Calculations on an O vacancy with added F near the interface of amorphous La2O3 on amorphous SiO2 (0.5 Å into the amorphous La2O3 from interface 1) with HISS (remark: one site in one model; a nearby site is lower; a lower state of another sort isn't counted; a lower structure may be missing; not checked against measurements) yield an E_b(F) at E_F = E_V of a-La2O3 (vs. free F atom, E_b > 0 means bound) of 5.31 eV. With PBEsol on r²SCAN+rVV10 geometries, we obtain for a T-phase (P42/nmc) HfO2 (001) film with 6 layers of metal ions and vacuum on both sides (3.6 × 3.6 × 5.2 Å cell setting, +3% equibiaxial strain, adsorbate-free) (remark: not checked against measurements) an energy of the corresponding bulk at the same strain with respect to unstrained monoclinic (P21/c) bulk of 240.7 meV per cation. With r²SCAN+rVV10, we obtain for a loss peak (mostly the C-H stretch of CH3 bonded to C; the higher in wavenumber of 2 such) in the infrared difference spectrum (after less before, reacting groups only, field normal to the surface, 20 cm-1 line width) of the step Et* + H* → C2H6 (earlier: C2H6 dissociates at a bond to H) on Rh(111) (clean) (1.0 nm² surface cell) (remark: not checked against measurements; the product may have lower forms) an IR int. loss (normalized per cell, height-matched single line) of 9.9 km/mol. With PBEsol ΔSCF on r²SCAN+rVV10 geometries, we obtain for a surface O atom (bonded to H and 2 Al, and to Ga of the adsorbate; donating 2 H bonds to O; 0.1 Å above the adsorbate-free surface's top heavy atom) beside the adsorbed product of the step O-H* + GaEt3 → O-GaEt2* + C2H6 on α-Al2O3 (0001) (hydroxylated, bridging OH: 15.3 nm⁻²) (adsorbed at an areal density of 0.73/nm²) (remark: its lab check passed, but had no case like this; the product may have lower forms) an O 1s binding energy (referenced to the vacuum level of the adsorbate-free surface, calibrated to one measured line) of 536.20 eV and an O 1s relative binding energy (substrate line set to zero) of 1.86 eV. With DD-PBE0 on HSE06 geometries, we obtain for Ag on the Si site (Ag_Si) in alpha-quartz silica (+1 charge state, S = 1, near-C1 symmetry) (remark: a lower, rearranged state exists; may be spin-contaminated) a total spin-up minus spin-down population of the Ag atoms of 0.04 electrons, a total spin-up minus spin-down population of the O atoms of 1.97 electrons and a total spin-up minus spin-down population of the Si atoms of -0.01 electrons. Calculations on Ir diffusion via vacancies in AlTi2C (space group P6_3/mmc, No. 194) (substituting for Al, as a complex with a vacant Al site) with RPBE on r²SCAN geometries (remark: the same calculation in r2SCAN missed its lab check) yield an activation energy for diffusion with a frozen-in vacancy concentration of 0.57 eV. Calculations on vanadium on the Ti site in tetragonal strontium titanate (space group I4/mcm, No. 140) (charge state +1) with DFT (r2SCAN) yield a ⟨q_Bader⟩ over 3 O atoms at 1.8 Å from the defect centre of -1.19 e, a ⟨q_Bader⟩ over 3 O atoms at 2.0 Å from the defect centre of -1.27 e, a Bader charge of one Sr atom 3.3 Å from the defect center of 1.63 e, a ⟨q_Bader⟩ over 7 Sr atoms at 3.4 Å from the defect centre of 1.63 e, a ⟨q_Bader⟩ over 2 Ti atoms at 3.9 Å from the defect centre of 2.29 e and a Bader charge of one O atom 4.3 Å from the defect center of -1.29 e. Calculations on solid C24H54Ge3O3 (SMILES C[C](C)(C)[Ge]1([C](C)(C)C)[O][Ge]([C](C)(C)C)([C](C)(C)C)[O][Ge]([C](C)(C)C)([C](C)(C)C)[O]1) (R-3c molecular solid, 2 f.u. in each primitive cell, hypothetical packing borrowed from the analogous silicon compound) with rev-vdW-DF2 yield a mass density of 1.414 g/cm^3, a lattice constant a of 10.061 Å and a lattice constant c of 48.919 Å. Calculations on the reaction CrCl* + 2 F* → Cr vacancy + CrF2Cl(g) at a top Cr atom (originally bonded to 5 F) on CrF3(01-12) (5-fold-coordinated site) (1.27 nm² supercell) with RPBE//r²SCAN+rVV10 (remark: not checked against measurements; a state may be metastable; includes a rearrangement of the surface) yield a desorption energy of the etching product of 2.87 eV. Calculations on the etch step H2O2(g) → H2O (near the surface, with no covalent bond to it) + O (on the site's neighbour Si and a further Si), with the surface's Si-Si parted (the first reaction of H2O2 near the Si-Si back bond of (*Si)2(*SiH)SiH; biaxially strained by +2%) on H-Si(100) surface (2×1, 1 H on each dimer atom) (cell area 1.23 nm²) with r²SCAN+rVV10 (remark: not checked against measurements) yield an E_ads = E(surface + reactant) − E(surface) − E(reactant) of -0.31 eV and a reaction energy from separated reactants to product of -5.14 eV. Calculations on the outward N diffusion step at the CoSi(100) surface terminated by Co and Si (initial state: most stable subsurface site down to 2.15 Å, final state: most stable surface site, 1.3 N atoms nm⁻²) with r²SCAN+rVV10 + harmonic transition-state theory on rescaled rev-vdW-DF2 geometries and vibrations (remark: not checked against measurements; the slab may have a lower magnetic state) yield a rate constant at 200 °C expressed as log₁₀(k/s⁻¹) of 5.3, a rate constant at 300 °C expressed as log₁₀(k/s⁻¹) of 6.7 and a rate constant at 400 °C expressed as log₁₀(k/s⁻¹) of 7.6. Calculations on the recoil ejection of O from the surface of (2×1)-O phase on W(110), with half a monolayer of O in threefold hollow sites (single trajectory, 8.207 eV given to the O on top of the slab (3 O-W bonds to the surface), directed 25° off the outward normal along a random unobstructed azimuth, 1.13 nm² lateral cell, 0 K) with r²SCAN molecular dynamics yield a maximum attractive force on the departing O atom of 5.35 eV/Å, an upward displacement of the O atom at maximum force of 0.72 Å, an angle between the flight direction and the surface normal as the O comes clear of 49 °, an E_kin,∥(O) on clearing the surface of 0.39 eV, a slab kinetic energy as the O atom clears the surface of 0.20 eV and a largest displacement of any substrate atom when the oxygen atom breaks free of the surface of 0.15 Å. Calculations on gaseous AuF2 (name: gold difluoride) with G0W0@ωB97X-D3(BJ)//ωB97X-D3(BJ) (remark: not checked against measurements) yield an ionisation energy of occupied level 1, counted from the highest, degenerate levels grouped of 12.2 eV, an ionisation energy of occupied level 2, counted from the highest, degenerate levels grouped of 12.2 eV, an ionisation energy of occupied level 3, counted from the highest, degenerate levels grouped of 12.5 eV, an ionisation energy of occupied level 4, counted from the highest, degenerate levels grouped of 12.6 eV, an ionisation energy of occupied level 5, counted from the highest, degenerate levels grouped of 12.9 eV and an ionisation energy of occupied level 6, counted from the highest, degenerate levels grouped of 13.7 eV. With r²SCAN+rVV10, we obtain for interstitial Pt in 1T-HfS2 (space group P-3m1) a Q_Bader(Pt), q = +4 of 0.61 e, a Q_Bader(Pt), q = +3 of 0.53 e and a Q_Bader(Pt), q = 0 of -0.13 e. With RPBE, we obtain for a Ge dangling bond (backed by three Ge) near the interface of HfO2 on Ge(001) (0.7 Å into the Ge from interface 2, the lower (001) face of Ge against HfO2, total charge 0, reaction: among the atoms of Ge• + HCl, a step that breaks Ge-Ge, Hf-O and O-H and forms Ge-H and Hf-Cl) (remark: one path at one site in one model; the start was held apart, and is no minimum; the end is hardly a minimum; the products have a lower arrangement; not checked against measurements) a ΔE_rxn of 2.00 eV. Calculations on an O atom (bonded to 4 In at 2.11 to 2.16 Å) in amorphous-phase In2O3 (pristine, quenched model 6) with DFT (r2SCAN) (remark: such values missed their lab check; a learned potential made the glass) yield a ¹⁷O C_Q of 3.42 MHz and an asymmetry parameter η of the electric field gradient tensor of 0.31. With DFT (r2SCAN), we obtain for Ru occupying the Co site at the Σ9 (221)[1-10] symmetric tilt grain boundary of fluorite-type CoSi2 (A = 1.27 nm² per solute) (remark: not checked against measurements; the fracture surfaces are metastable) a Rice-Wang change in work of separation per solute atom, solute at its most stable site on either fracture surface (negative if embrittling) of -0.28 eV, a change in the Griffith work of interfacial separation due to the solute (most stable site on either fracture surface) of -0.04 J m-2 and a free surface segregation energy E_seg (bulk CoSi2 substitutional reference, solute in its lowest-energy site on either fracture surface, exothermic negative) of -1.08 eV. With HSE06 on r²SCAN geometries, we obtain for a Zn atom (bonded to 4 O at 1.87 to 2.07 Å) in amorphous Ga-Zn mixed oxide with a molar Ga-to-Zn ratio of 1:5 (pristine, quenched model 6) (remark: such values missed their lab check; a learned potential made the glass; the sign means little, as η is near 1) a zinc-67 quadrupolar coupling C_Q of -23.3 MHz. With DFT (r2SCAN), we obtain for N on the O site paired with Al on the Y site (N_O–Al_Y) in cubic yttrium oxide (charge 0, C1 symmetry, local vibrational mode: the 2nd highest of 2, mainly a stretch of O-Al) (remark: may lie within the host's longitudinal optical band) a squared amplitude of the normalised mass-weighted eigenvector on one O atom at a distance of 1.84 Å from the defect Al of 0.27, a squared amplitude of the normalised mass-weighted eigenvector on one O atom at a distance of 3.04 Å from the defect N of 0.17, a fractional contribution of the defect's aluminum atom to the kinetic energy of the mode of 0.10 and a squared amplitude of the normalised mass-weighted eigenvector on one O atom at a distance of 1.85 Å from the defect Al of 0.09. With DFT (r2SCAN), we obtain for F on O's site next to interstitial H in α-quartz GeO2 (space group P3121) (charge 0, C1 symmetry, local vibrational mode: the highest of 3, mainly a stretch of Ge-H) a fractional contribution of the defect's hydrogen atom to the kinetic energy of the mode of 0.99 and a vibration angle of the defect's H atom with respect to the c-axis of 86 °. Calculations on a Ga atom (bonded to 4 O at 1.78 to 1.86 Å) in amorphous In-Ga oxide (In:Ga = 1:5) (defect-free, quenched sample 3) with DFT (r2SCAN) (remark: such values missed their lab check; a learned potential made the glass) yield a NQCC C_Q for Ga-71 of -16.6 MHz and an asymmetry parameter η of the electric field gradient tensor of 0.45. With RPBE//rev-vdW-DF2, we obtain for SiH3I* → SiH2I* + H* on the Ni/Si-terminated NiSi(010) surface (lattice parameters b < a < c) (remark: not checked against measurements) a reaction energy E_rxn, non-interacting separate adsorbates of -0.52 eV. Calculations on OH adsorbed on the (211) face of iridium with an existing adlayer of 1.6 EtCp/nm² (supercell area of 1.82 nm²) with r²SCAN+rVV10//rev-vdW-DF2 (remark: the same calculation in rev-vdW-DF2 missed its lab check on clean surfaces; the clean surface's cell may differ in width) yield a ΔΔE_ads vs. clean surface (positive = weaker binding) of 0.08 eV. Calculations on the band of the skeletal bend at CH bonded to two C and two Ru (mixed with the skeletal bend at CH bonded to two C and Ru; Ru-C stretch of CH bonded to two C and Ru; one mode per cell) at the reacting site after the step RuCp2 → Ru(C5H5)* + C5H5* on Ru(0001) (clean) (1.0 nm² surface cell) with rev-vdW-DF2 (remark: not checked against measurements; the product may have lower forms) yield an IR intensity per cell with the field normal to the surface of 0.0 km/mol. With r²SCAN+rVV10, we obtain for the reaction Ge-Se + HCl → Ge-Cl + H-Se of one molecule with one Ge-Se bond in vitreous GeSe (at one Ge–Se bond taken as typical, 2.4 Å long and at 96° to the leaving atom's other bond, attacked Ge coordinated to 2 Se and 2 Ge, leaving Se to 2 Ge) (remark: this method missed its lab check on reaction energies; a learned potential made the glass; the attacked bond doesn't fully break) a reaction Gibbs energy at 25 °C and 1 bar partial pressure of each gas of 1.54 eV, a reaction Gibbs energy at 400 °C and 1 bar partial pressure of each gas of 2.08 eV and a reaction Gibbs energy at 900 °C and 1 bar partial pressure of each gas of 2.76 eV. With rev-vdW-DF2, we obtain for C diffusion along the coincidence interface of Cu(111) with two sheets of graphene (matched at 12:13 surface cells, rotated by 16.1°, graphene strained by -1.5% and -1.5%) (remark: the same calculation in r2SCAN missed its lab check; an idealized interface) a segregation energy referenced to the solute's lowest-energy site in bulk Cu (negative values favor segregation) of -0.19 eV. Calculations on Mg on the Ga site paired with In on the Ga site (Mg_Ga–In_Ga) in alpha-gallium nitride (charge -1, Cs symmetry, local vibrational mode: the highest of 3, in a phonon gap) with DFT (r2SCAN) yield a vibration angle of the defect's Mg atom with respect to the c-axis of 89 °. Calculations on a Cl atom (bonded to Cl) of intact adsorbed Cl2 on clean monoclinic ZrO2(-111) surface (adsorbed at an areal density of 0.75/nm²) with r²SCAN+rVV10 (remark: at best metastable, as a reacted form is lower) yield a Cl–Cl bond length of 2.07 Å and a vertical offset Δz from the highest non-H atom of the pre-adsorption surface of 2.2 Å. With HSE06 on r²SCAN geometries, we obtain for a Ga atom (bonded to 4 O at 1.81 to 1.84 Å) in non-crystalline In–Ga–Zn oxide with [In]:[Ga]:[Zn] = 2:1:3 (pristine, quenched model 3) (remark: such values missed their lab check; a learned potential made the glass) a NQCC C_Q for Ga-71 of 9.7 MHz. Calculations on a P-on-Ga antisite defect (P_Ga) in zinc-blende gallium phosphide (space group F-43m, No. 216) (charge state +1, total spin 1/2, approximate point group C3v) with hybrid DFT (HSE06) yield a total spin-up minus spin-down population of the Ga atoms of 0.13 electrons and a total spin-up minus spin-down population of the P atoms of 0.87 electrons. With RPBE//rev-vdW-DF2, we obtain for Cu(hfac)(vtms) adsorbed on Al/Cu-terminated η2-CuAl(001) (axes b < c < a) (hfac: hexafluoroacetylacetonate, vtms: vinyltrimethylsilane, SiC5H12) (remark: the same calculation in rev-vdW-DF2 missed its lab check on binding energies) a harmonic ΔG_ads at 200 °C, 10 Pa of 0.22 eV, a harmonic ΔG_ads at 300 °C, 10 Pa of 0.53 eV and a harmonic ΔG_ads at 400 °C, 10 Pa of 0.84 eV. With DD-PBE0 on HSE06 geometries, we obtain for Zr on the Al site paired with O on the N site (Zr_Al–O_N) in wurtzite aluminum nitride (space group P6_3mc, No. 186) (charge 0, spin 1, about Cs symmetry, nucleus: Al with 3 N at 1.88 to 1.93 Å and 1 O at 1.97 Å, 2.76 Å from the atom with the most spin) (remark: the ground state is unsure) a ²⁷Al C_Q of 12.5 MHz and an integrated spin magnetization in the atom's Voronoi volume of 0.187 electrons.